Computed values

La2SbN in No. 62 | r²SCAN+rVV10 | E_hull 53 meV per atom | atomisation energy per atom 5.57 eV atom⁻¹ | crystal density 6.26 g/cm³ | SOC-corrected formation energy -1.558 eV atom⁻¹